{"formula": "trigonal InGa3Se3S", "sg": "No. 156", "case": "+0.8% isotropic strain within the (0001) plane", "xc": "DFT (LDA)", "strain energy Es [meV atom⁻¹]": 1.005, "average in-plane stress (σxx + σyy)/2 (tensile > 0) [GPa]": 0.836}
{"formula": "orthorhombic SnGe", "sg": "No. 51", "case": "under +1.5% shear between [100] and [010]", "xc": "GFN1-xTB (tight binding)", "strain energy Es [meV atom⁻¹]": 0.396, "shearing stress (τ) [GPa]": 0.290}
{"formula": "orthorhombic LuSc2N3", "sg": "No. 71", "case": "ε_[001] = +1.6%, uniaxial", "xc": "WC", "strain energy Es [meV atom⁻¹]": 3.561, "applied uniaxial stress (σ > 0 for tension) [GPa]": 5.887}
{"formula": "zinc-blende ZnSe", "sg": "F-43m", "case": "-1.5% biaxial strain in the (001) plane", "xc": "Stillinger-Weber (force field)", "strain energy Es [meV atom⁻¹]": 2.924, "average in-plane stress (σxx + σyy)/2 (tensile > 0) [GPa]": -1.386}
{"formula": "cubic LiPdGa2", "sg": "No. 225", "case": "+2.4% isotropic strain within the (001) plane", "xc": "PET-MAD-S 1.6 (machine-learned potential)", "strain energy Es [meV atom⁻¹]": 0.641, "average in-plane stress (σxx + σyy)/2 (tensile > 0) [GPa]": 0.624}
{"formula": "TiSn2S6", "case": "ultrathin sheet, biaxial in-plane strain ε = +0.75%", "xc": "PET-OMat-S (machine-learned potential)", "strain energy Es [meV atom⁻¹]": 1.074, "mean in-plane stress (σxx + σyy)/2 (negative in compression) [N/m]": 0.595}
{"formula": "romarchite (tin(II) oxide)", "case": "+3% isotropic strain within the (001) plane", "xc": "DFT (LDA)", "strain energy Es [meV atom⁻¹]": 15.31, "average in-plane stress (σxx + σyy)/2 (tensile > 0) [GPa]": 4.774}
{"formula": "tetragonal Pb2SnTiO6", "sg": "No. 87", "case": "-1% isotropic strain within the (100) plane", "xc": "PET-MAD-S 1.6 (machine-learned potential)", "strain energy Es [meV atom⁻¹]": 2.450, "average in-plane stress (σxx + σyy)/2 (tensile > 0) [GPa]": -3.141}
{"formula": "Mg2Pb3S4Se", "sg": "Imm2", "case": "+1% biaxial strain in the (001) plane", "xc": "PET-MAD-S 1.6 (machine-learned potential)", "strain energy Es [meV atom⁻¹]": 1.466, "average in-plane stress (σxx + σyy)/2 (tensile > 0) [GPa]": 0.975}
{"formula": "tetragonal InGaN2", "sg": "No. 115", "case": "+2% [100] uniaxial strain, lateral dimensions fixed", "xc": "PBE+D3(BJ)", "strain energy Es [meV atom⁻¹]": 4.407, "applied uniaxial stress (σ > 0 for tension) [GPa]": 5.095}
{"formula": "H2CdO2", "case": "sheet, +1% biaxial strain in its plane", "xc": "DFT-PBEsol", "strain energy Es [meV atom⁻¹]": 0.586, "mean in-plane stress (σxx + σyy)/2 (negative in compression) [N/m]": 0.672}
{"formula": "InS (indium(II) sulfide)", "case": "ultrathin sheet, biaxial in-plane strain ε = +1.6%", "xc": "revTPSS", "strain energy Es [meV atom⁻¹]": 2.325, "mean in-plane stress (σxx + σyy)/2 (negative in compression) [N/m]": 1.141}
{"formula": "ScInO3", "sg": "R32", "case": "-1% biaxial strain in the (0001) plane", "xc": "SevenNet-0 (machine-learned potential)", "strain energy Es [meV atom⁻¹]": 2.222, "average in-plane stress (σxx + σyy)/2 (tensile > 0) [GPa]": -2.807}
{"formula": "rhombohedral SnSi7", "sg": "No. 160", "case": "+1% isotropic strain within the (0001) plane", "xc": "PET-OMAD-S (machine-learned potential)", "strain energy Es [meV atom⁻¹]": 2.179, "average in-plane stress (σxx + σyy)/2 (tensile > 0) [GPa]": 1.599}
{"formula": "monoclinic GaAl2P3", "sg": "No. 8", "case": "ε_[001] = +1.5%, uniaxial", "xc": "GFN1-xTB (tight binding)", "strain energy Es [meV atom⁻¹]": 1.995, "applied uniaxial stress (σ > 0 for tension) [GPa]": 1.928}
{"formula": "wurtzite cadmium monosulfide", "sg": "No. 186", "case": "+2% [11-20] uniaxial strain, lateral dimensions fixed", "xc": "DFT-PBEsol", "strain energy Es [meV atom⁻¹]": 2.141, "applied uniaxial stress (σ > 0 for tension) [GPa]": 1.686}
{"formula": "tetragonal NiCu2Zn", "sg": "No. 123", "case": "(001)-plane biaxial strain: +2%, cell clamped out of plane", "xc": "PET-MAD-S 1.6 (machine-learned potential)", "strain energy Es [meV atom⁻¹]": 8.446, "average in-plane stress (σxx + σyy)/2 (tensile > 0) [GPa]": 5.572}
{"formula": "trigonal GeSi3", "sg": "No. 156", "case": "(10-10)-plane biaxial strain: +2%, cell clamped out of plane", "xc": "DFT (LDA)", "strain energy Es [meV atom⁻¹]": 10.49, "average in-plane stress (σxx + σyy)/2 (tensile > 0) [GPa]": 4.111}
{"formula": "HfZrCu2Si4", "sg": "P4mm", "case": "+1% biaxial strain in the (001) plane", "xc": "PET-OMat-S (machine-learned potential)", "strain energy Es [meV atom⁻¹]": 2.543, "average in-plane stress (σxx + σyy)/2 (tensile > 0) [GPa]": 2.591}
{"formula": "cubic Ge5SiN8", "sg": "No. 216", "case": "-3% isotropic strain within the (001) plane", "xc": "DFT-PBEsol", "remark": "doubtful", "strain energy Es [meV atom⁻¹]": 26.37}
{"formula": "rutile (titanium(IV) oxide)", "case": "-3% isotropic strain within the (001) plane", "xc": "PET-MAD-S 1.6 (machine-learned potential)", "strain energy Es [meV atom⁻¹]": 22.70, "average in-plane stress (σxx + σyy)/2 (tensile > 0) [GPa]": -12.24}
{"formula": "cubic LuRu3C", "sg": "No. 221", "case": "+1.2% isotropic strain within the (110) plane", "xc": "SevenNet-0 (machine-learned potential)", "strain energy Es [meV atom⁻¹]": 3.139, "average in-plane stress (σxx + σyy)/2 (tensile > 0) [GPa]": 2.966}
{"formula": "orthorhombic CoNi4Si10", "sg": "No. 71", "case": "ε_[001] = +2%, uniaxial", "xc": "GFN1-xTB (tight binding)", "strain energy Es [meV atom⁻¹]": -0.290, "applied uniaxial stress (σ > 0 for tension) [GPa]": -0.898}
{"formula": "orthorhombic WMo2", "sg": "No. 69", "case": "ε_[001] = -2%, uniaxial", "xc": "EAM (force field)", "strain energy Es [meV atom⁻¹]": 6.873, "applied uniaxial stress (σ > 0 for tension) [GPa]": -6.944}
{"formula": "rhombohedral TiMo2Ni9", "sg": "No. 160", "case": "ε_[0001] = +1%, uniaxial", "xc": "EAM (force field)", "strain energy Es [meV atom⁻¹]": 0.904, "applied uniaxial stress (σ > 0 for tension) [GPa]": 2.377}
{"formula": "rhombohedral Ga4Br7", "sg": "No. 166", "case": "+0.75% isotropic strain within the (0001) plane", "xc": "PET-MAD-S 1.6 (machine-learned potential)", "strain energy Es [meV atom⁻¹]": 0.403, "average in-plane stress (σxx + σyy)/2 (tensile > 0) [GPa]": 0.253}
{"formula": "ferroelectric lithium metatantalate", "case": "+1.2% isotropic strain within the (11-20) plane", "xc": "PET-OMAD-S+D3(BJ) (machine-learned potential)", "strain energy Es [meV atom⁻¹]": 2.728, "average in-plane stress (σxx + σyy)/2 (tensile > 0) [GPa]": 3.479}
{"formula": "rhombohedral Hf4TiC2N3", "sg": "No. 160", "case": "ε_[0001] = +0.75%, uniaxial", "xc": "PET-MAD-S 1.6 (machine-learned potential)", "strain energy Es [meV atom⁻¹]": 0.670, "applied uniaxial stress (σ > 0 for tension) [GPa]": 2.546}
{"formula": "hcp elemental ruthenium", "sg": "No. 194", "case": "+0.75% isotropic strain within the (10-10) plane", "xc": "EAM (force field)", "strain energy Es [meV atom⁻¹]": 2.030, "average in-plane stress (σxx + σyy)/2 (tensile > 0) [GPa]": 1.970}
{"formula": "Cd3Se2Te", "sg": "P3m1", "case": "+2.4% shear strain between [1-100] and [11-20]", "xc": "PET-MAD-S 1.6 (machine-learned potential)", "strain energy Es [meV atom⁻¹]": 0.844, "shearing stress (τ) [GPa]": 0.386}
{"formula": "orthorhombic platinum monosilicide", "case": "-2.4% isotropic strain within the (001) plane", "xc": "DFT-PBE", "strain energy Es [meV atom⁻¹]": 15.45, "average in-plane stress (σxx + σyy)/2 (tensile > 0) [GPa]": -6.809}
{"formula": "zinc-blende InP", "sg": "F-43m", "case": "+1.5% biaxial strain in the (001) plane", "xc": "Vashishta (force field)", "strain energy Es [meV atom⁻¹]": 3.272, "average in-plane stress (σxx + σyy)/2 (tensile > 0) [GPa]": 1.364}